Computed values

Within r2SCAN+rVV10, the etch step (*Si)(*SiH)2SiH + H2O2(g) → (*SiH)2SiH(OH) + *Si(OH) (H2O2 breaking the Si-Si back bond) on hydrogen-terminated silicon (110) with one Si-H bond per top-layer atom (simulation cell of 1.25 nm²) is found to have a dipole moment change Δμz per cell (z pointing out of the surface, after minus before the step, any volatile product removed) of 0.17 e Å.
The reaction H2O(g) + H* → OH* + H2(g) (exchange with a surface group; the molecule's H atom bonds to the surface group's H atom, and the rest of the molecule stays on the surface) at a surface Al atom on otherwise clean AlN(11-20) (1.07 nm² cell) was studied in r2SCAN+rVV10, where its change in slab dipole per cell along the outward normal from before to after the step, once any volatile product has left equals -0.09 e Å.
The etch step (*Ge)GeH3 → *GeH + GeH2(g) (GeH2 leaving; once the site has reacted with 2 H2) on hydrogen-terminated germanium (110) with one Ge-H bond per top-layer atom (simulation cell of 1.36 nm²) was studied in r2SCAN+rVV10 (remark: may include the relief of strain in an etched pit), where its dipole moment change Δμz per cell (z pointing out of the surface, after minus before the step, any volatile product removed) equals 0.00 e Å.